Calculated properties

crystal & space group & case & functional & remark & result \\
\hline
first transition state in the aqueous cleavage of the Sn-O bond of Sn(OH)3-OSi(OH)3 (a cluster model of a silicate of Sn) by HF with H3O⁺ & - & 3 further explicit waters, etchant at 1 mol/L, its parts already together, a path on which the metal first binds the new group; at this point: Sn-F forms & ωB97M-V/SMD//B3LYP-D4 & - & WBI of the Sn–O bond to the leaving group 0.62; q_IAO(central Sn) 1.99 e; IAO-derived partial atomic charge on the O being displaced -1.02 e; WBI(Sn–F, forming) 0.12 \\
perovskite SrTiO3 with 1 La for Sr and 1 Sc for Ti in 8 formula units & - & one quasi-random cell, stress-free, space group R3, pseudocubic axes a ≤ b ≤ c, single domain at 0 K and fixed strain & LDA & the same calculation in r2SCAN+rVV10 missed its lab check; seems to include a switch that may be irreversible; the cell is polar, so this may be a frozen ferroelectric's response; its symmetry isn't settled; omits the quantum motion that keeps real SrTiO3 non-polar & differential permittivity along c averaged over fields from −1 to +1 MV/cm 189; P_ind (1 MV/cm, c axis, stiffer polarity) 8.06 μC/cm2; stored energy per unit volume at 1 MV/cm applied along c in the stiffer sense 3.54 J/cm³; polarization change ΔP from 0 to 1 MV/cm along the softer of the ±c directions 25.18 μC/cm2; energy stored per unit volume at 1 MV/cm with the field along c in the more easily polarised sense 10.33 J/cm³ \\
orthorhombic LuPd₂Si & Pnma, orthorhombic & r2SCAN structure, axes c < b < a & r2SCAN & - & Fermi velocity averaged over the Fermi surface 4.12 ×10⁵ m/s \\
amorphous multicomponent oxide with In, Ga and Zn cations in a mole ratio of 4:1:1 & - & O atom (bonded to 4 In; to 3 In without the defect; 3.07 Å from the defect) at an O vacancy holding two H (charge 0; as two H on metals; the missing O was bonded to 2 In, 1 Ga and 1 Zn; nearest metals Ga at 2.0 Å, In at 2.4 Å, Zn at 2.4 Å, In at 2.5 Å and In at 3.2 Å) & r2SCAN & such values missed their lab check; a learned potential made the glass & ¹⁷O quadrupole coupling C_Q (eQV_zz/h) 5.36 MHz; asymmetry parameter of the nuclear quadrupole interaction 0.48 \\
hexagonal pentatitanium trisilicide (Ti₅Si₃) & P6₃/mcm, hexagonal & interstitial titanium (Tiᵢ) & RPBE & the same calculation in r2SCAN missed its lab check on diffusion in compounds; its lowest form is Ti on Si's site plus Si interstitial; uses lower magnetic states in which it wasn't relaxed & migration energy along the c axis 0.76 eV; c-axis diffusion activation energy Q, E_f + Em, stoichiometric composition at 300 °C 3.26 eV; Em (∥ c) from the lowest metastable minimum on the path 0.45 eV \\
amorphous In-Ga-O with In:Ga = 3:1 & - & O atom (bonded to 3 In; to 4 In without the defect; 3.07 Å from the defect) at an O vacancy holding two H (charge +2; as one H on metal and a hydroxyl; the missing O was bonded to 3 In; nearest metals In at 1.8 Å, In at 2.2 Å, In at 2.3 Å, In at 3.7 Å and In at 3.7 Å) & r2SCAN & not checked against measurements; a learned potential made the glass; without the cell's charged background, about 0.2 eV higher per unit of positive charge; with the core hole its sign may differ & initial-state chemical shift of the O 1s binding energy from its mean in the defect-free film -0.28 eV; defect-induced initial-state shift in the O 1s binding energy of the same atom 0.02 eV \\
isolated neutral Mg–P atom pair & - & lowest electronic state found, positive if the P end is positive & scalar-relativistic r²SCAN & - & μ at 1.5 Å separation -4.29 D; μ at 1.6 Å separation -3.71 D; μ at 1.8 Å separation -4.57 D; μ at 2 Å separation -5.03 D; μ at 2.2 Å separation -5.25 D \\
Al at the Σ5 (310)[001] symmetric tilt grain boundary in fcc Rh & - & substituting for Rh 0.6 Å from the boundary plane, one solute atom per 0.91 nm² & r2SCAN & this method missed its lab check & impurity segregation energy with respect to the substitutional position in bulk Rh (negative = attractive) -0.03 eV \\
crystalline ZrF₄ & C2/c & etch reaction ZrF4(s) + 4 HCOOH(g) → Zr(HCOO)4(g) + 4 HF(g) & rev-vdW-DF2//r²SCAN+rVV10 & only r2SCAN+rVV10 has a lab check's verdict & ΔE_rxn per atom removed (overall reaction) 2.93 eV \\
orthorhombic hafnium(IV) oxide (HfO₂) & Pca2₁, orthorhombic & interstitial potassium atom (Kᵢ) & HSE06 & - & nearest-neighbour K–O distance, charge state +1 2.26 Å; nearest-neighbour K–O distance, charge state 0 2.26 Å \\
WAlB & Cmcm & r2SCAN structure, axes c < a < b & HSE06 & - & Fermi velocity averaged over the Fermi surface 6.36 ×10⁵ m/s \\
Co at the coincidence interface of Cu(111) with Ta-terminated trigonal Ta2N(0001) & - & one solute atom per 0.72 nm², matched at 13:9 surface cells, rotated by 13.9°, Ta2N strained by -1.2% and -1.2% & r2SCAN & this method missed its lab check; an idealized interface, with no sites tried inside the Ta2N; the conductor would break within itself first & Rice-Wang strengthening energy per solute atom (positive = strengthening, negative = embrittling), solute remaining on the Cu surface 0.29 eV; change in ideal work of separation per area, solute remaining on the Cu surface 0.06 J/m² \\
Si–N bond rupture upon NH₃ attack on the silicon nitride model compound Si(NH₂)₂(OH)-NHSiH₃ in aqueous media & - & 3 further explicit waters, etchant at 1 mol/L, associative path & ωB97M-V/C-PCM//B3LYP-D4 & this method missed its lab check; in ωB97M-V/SMD it lies below a neighboring minimum, so is no barrier from that side & relative Gibbs energy of the third transition state (hydrogen transfer, 25 °C, separated reactants = 0) 97.1 kJ mol⁻¹ \\
isolated neutral Mn–Os atom pair & - & lowest electronic state found, head-on collision, by centre-of-mass energy & scalar-relativistic ωB97M-V & not checked against measurements; lacks spin-orbit coupling, which matters here & r_min(E = 1 eV) 1.880 Å; r_min(E = 3 eV) 1.704 Å; r_min(E = 10 eV) 1.463 Å; r_min(E = 30 eV) 1.273 Å; r_min(E = 100 eV) 1.053 Å \\
(110)-oriented W with a (2×1) superstructure of O in threefold hollows (one O per two surface W atoms) & - & reaction H2 → H* + H* (on the surface's metal atoms), 1.13 nm² cell & rev-vdW-DF2//r²SCAN+rVV10 & r2SCAN+rVV10 missed its lab check on barriers & activation barrier from the adsorbed state 0.11 eV; transition-state energy referenced to the reactants at infinite separation 0.05 eV \\
clean TiO₂ anatase (101) & - & ordered monolayer of the alcohol C8H18O (R-OH → RO* + H*, R = octyl, H* on a surface anion), 3.45 molecules per nm², 2 per cell & BEEF-vdW on rev-vdW-DF2 geometries & not checked against measurements; protons moved, so the layer isn't quite the equation's product & per-molecule reaction energy ΔEr (from the uncoated surface and gaseous reactant, ΔEr < 0 favorable) -1.14 eV \\
gas-phase reaction TaCl4(OSiH3) → TaCl4 + OSiH3 & - & - & PBE0-D3(BJ) & - & Ta-O internuclear distance to the outgoing ligand in the undissociated reactant 1.831 Å; Wiberg-Mayer bond order to the leaving group (total) 1.14; relaxed stretching force constant of the bond being broken 470 N/m; QTAIM charge of the leaving ligand in the reactant -0.49 e; electronic dissociation energy to frozen fragments 546 kJ mol⁻¹ \\
reaction WSCl₃(g) + e⁻ → WSCl₂(g) + Cl⁻(g) & - & - & B2GP-PLYP-D3(BJ)//ωB97X-D3(BJ) & not checked against measurements; a ground state's spin is unsure & thermochemical threshold at 0 K 0.49 eV \\
gas-phase reaction SnHEt3 → SnEt3 + H & - & - & a collision-limit estimate on ωB97M-V//PBE0-D3(BJ) & not checked against measurements & maximum possible log10 k∞ at 200 °C, k∞ in s⁻¹ -18.6; maximum possible log10 k∞ at 300 °C, k∞ in s⁻¹ -12.5; maximum possible log10 k∞ at 400 °C, k∞ in s⁻¹ -8.2 \\
amorphous Al₂Lu (a-Al₂Lu) & - & melt-quenched & PBEsol & a learned potential made the glass & density (ρ) 6.27 g/cm3; volume change from the Fd-3m crystal with as many atoms (uncertain by 0.5 points or more) 6.6 % \\
dissociation step MoO(OH)Cl₂(a) → MoOCl₂(a) + OH(a) on the Si-terminated (10-11) slab of hexagonal MoSi₂ & - & - & rev-vdW-DF2 & this method missed its lab check & barrier height from the adsorbed reactant to the transition state 0.36 eV \\
α-quartz silicon(IV) oxide & P3₂21, trigonal & interstitial fluorine atom neighboring a boron-for-silicon substitution (Fᵢ–B(Si)), charge -1, spin 1/2, about C1 symmetry, nucleus: Si with 1 F at 1.64 Å and 4 O at 1.64 to 1.85 Å, 1.66 Å from the atom with the most spin & HSE06 & the isotropic part lacks core polarization & smallest-magnitude principal value of the ²⁹Si hyperfine tensor 52.9 MHz; ²⁹Si hyperfine parameter A2 (principal values ordered by magnitude) 58.9 MHz; ²⁹Si HF tensor principal value Aii (largest in magnitude) 60.1 MHz \\
SiI3 adsorbed on Ni-terminated δ-Ni2Si(100) (axes b < a < c) & - & - & optB88-vdW//rev-vdW-DF2 & the same calculation in rev-vdW-DF2 missed its lab check; some starts fell apart, so it may be short-lived & E_f [HI(g)/SiH₄(g)/H₂(g) reference] -4.78 eV \\
(100)-oriented silicon with 13.5 × 10¹⁴ fluorine atoms/cm² added to its bare p(2×2) asymmetric-dimer surface & - & one impact of a neutral 50 eV Ar atom, incident at 75° from the normal, on a line that passes 1.42 Å from F 0.9 Å above the top and 1.69 Å from F 0.3 Å above the top, slab at 0 K, at the moment of the greatest force on the projectile & RPBE on r²SCAN geometries & not checked against measurements; one trajectory, not a mean & E_pot relative to the resting slab plus the isolated projectile 4.48 eV \\
isolated Mo_ad on Cu(111) with a 1/4 ML Cl adlayer & - & - & r²SCAN+rVV10 & functionals disagree on its spin; the added element's arrangement is assumed & dTS(ad–Cl), shortest, lowest-barrier hop 2.40 Å; vertical distance above the clean surface's outermost atom at the saddle of the minimum-barrier hop 0.21 Å; q_Bader(TS), lowest-barrier hop 1.02 e; abs(ms) of the adatom from Hirshfeld partitioning, saddle point of the lowest-barrier hop 3.17 Bohr magnetons \\
indium monophosphide (InP) & - & interstitial argon atom (Arᵢ) & HSE06 & - & nearest-neighbour Ar–In distance, charge state 0 2.73 Å \\
β-trisilicon tetranitride & P6₃/m, hexagonal & selenium-for-nitrogen substitution (SeN), 2c (on the threefold axis) N site, charge +1 & r2SCAN & - & Se off-centering distance d_off 0.00 Å \\
Σ27 (115)[1-10] symmetric tilt grain boundary in CsCl-type RuAl & - & - & LDA + Landauer transport & the same calculation in r2SCAN missed its lab check on pure metals' clean boundaries; its magnetic state is unsure & RA of the spin-up channel alone 1.40 fΩ m²; AR_↓ 1.40 fΩ m² \\
amorphous InGaZnO4 (cooled at 270 K/ps) & - & Zn atom (bonded to 3 O; to 4 O without the defect; 1.65 Å from the defect) at an O vacancy (charge 0; the missing O was bonded to 2 In and 2 Zn; nearest metals Zn at 1.7 Å, In at 1.9 Å, In at 2.1 Å, Zn at 2.6 Å and Zn at 3.2 Å) & r2SCAN & not checked against measurements; a learned potential made the glass; with the core hole its sign may differ & initial-state chemical shift of the Zn 1s binding energy from its mean in the defect-free film 0.99 eV; defect-induced initial-state shift in the Zn 1s binding energy of the same atom 0.89 eV \\
an isolated pair of neutral C and Co atoms & - & lowest electronic state found, classical scattering by the repulsive part of the potential, by centre-of-mass energy & scalar-relativistic PBE0 & not checked against measurements & diffusion cross section at 100 eV 1.74 Å²; diffusion cross section at 300 eV 1.05 Å²; diffusion cross section at 1000 eV 0.497 Å²; diffusion cross section at 3000 eV 0.204 Å² \\
Sb_3 on single-layer WSe₂ & - & lowest form found, unreacted with the surface & PBEsol & the same calculation in r2SCAN+rVV10 missed its lab check; a cluster changed between flat and heaped in this method & energy gain per atom on clustering of isolated adatoms (positive if clustering is favorable) 1.93 eV; energy cost of splitting off one atom as an isolated adatom 2.61 eV; average binding energy per atom of the supported cluster, free-atom reference (positive = bound) 2.17 eV \\
gaseous Ir(EtCp)(C2H4)2 & - & name: (ethylcyclopentadienyl)bis(ethylene)iridium & ωB97M-V//ωB97X-D3(BJ) & - & change in cation energy upon geometry optimization from the neutral structure -0.61 eV \\